Computed values

formula  space group  theory  formation energy [eV/atom]  experiment
NaBa2Mg2Sb2As  P63/mmc  r2SCAN  -1.0  -
CsFeO2  I-42d  r2SCAN  -1.8  -
ScPtP  Pnma  r²SCAN+rVV10  -1.4  -
Mo9Al2Si  P42/mmc  r2SCAN  -0.3  -
NaMgBO3  C2/c  r2SCAN  -2.6  -
PtCu  P63/mmc  r2SCAN  -0.2  -
AgGe2SbTe4  Cmmm  r²SCAN+rVV10  -0.1  -
InSbTe  P3m1  PBE  0.0  -
Os2Be3Si  C2  PBEsol  -0.3  -
Al2SiO5  Imm2  r2SCAN  -3.0  Al2SiO5 (sillimanite, Pnma): formation enthalpy -2587.8 kJ/mol (298 K)
TlAu2InS4  P2/m  r2SCAN  -0.3  -
CdBr2F8  P4/mcc  r²SCAN+rVV10  -1.4  -